DFT results

Crystal & Functional & Remark & Result \\
\hline
film of hexagonal zirconium(0001) on orthorhombic InGaN2(010) [wurtzite (10-10)] & r²SCAN+rVV10 & this method failed a lab check: work of separation & interface separation energy 3.86 J/m^2 \\
a-Zn0.6Zr0.4O1.4–4H-SiC interface & r²SCAN with hybrid band edges & a learned potential made the glass; this method failed a lab check: barrier for electrons & conduction band offset (barrier for electrons) -0.445 eV \\
ZrSe2 on HfS2 & HSE06 with r²SCAN's spin-orbit shift & - & computed band gap of the bottom layer 2.007 eV; computed band gap of the top layer 1.075 eV \\
orthorhombic yttrium orthoaluminate (110) with an α-GaGeTe(0001) overlayer & r²SCAN+rVV10 with HSE06 band edges & - & valence band lineup (film measured from the substrate) 3.15 eV; conduction band lineup (film measured from the substrate) -3.40 eV \\
film of rhombohedral B13C2(01-12) on tetragonal MnIr(112) & r²SCAN+rVV10 & - & interface separation energy 4.99 J/m^2; d_min (film–substrate) 2.03 Å; contact potential difference Φ(film) − Φ(substrate) 0.83 eV \\
Pm-3m VIr3(110) on Pna21 MgSiN2(010) & r²SCAN+rVV10 with HSE06 band edges & this method failed a lab check: a barrier's change between two metals on one substrate & Ec − EF at the interface 2.81 eV; EF − Ev at the interface 2.78 eV \\
tetragonal Ta2Se(001)/orthorhombic Ag2BaSnS4(001) interface & r²SCAN+rVV10 with HSE06 band edges & this method failed a lab check: a barrier's change between two metals on one substrate & Ec − EF at the interface 0.23 eV; EF − Ev at the interface 1.09 eV \\
trigonal hafnium ditelluride (0001)/tetragonal tristrontium silicate (100) interface & r²SCAN+rVV10 with HSE06 band edges & this method failed a lab check: a barrier's change between two metals on one substrate & Ec − EF at the interface 4.74 eV; EF − Ev at the interface 0.87 eV \\
Im-3m Cr(100) on P-31m BaSb2O6(11-20) & r²SCAN+rVV10 with HSE06 band edges & this method failed a lab check: a barrier's change between two metals on one substrate & Ec − EF at the interface 0.89 eV; EF − Ev at the interface 3.98 eV \\
F-43m GaAs(100) on F-43m GaP(100), fit 2 & r²SCAN+rVV10 with dielectric-dependent hybrid r²SCAN band edges & - & valence band lineup (film measured from the substrate) 0.50 eV \\
trigonal tantalum hemicarbide (01-11)/rhombohedral copper aluminum oxide (01-12) interface & r²SCAN+rVV10 with HSE06 band edges & this method failed a lab check: a barrier's change between two metals on one substrate & Ec − EF at the interface 1.25 eV; EF − Ev at the interface 2.24 eV \\
CaSi on GaAs(001) & r²SCAN with HSE06 band edges & this method failed a lab check: a barrier's change between two contacts on one III–V crystal; this method failed a lab check: a barrier's change between two nitrides or other such compounds on Si or Ge & Ec − EF at the interface 0.30 eV; EF − Ev at the interface 0.92 eV \\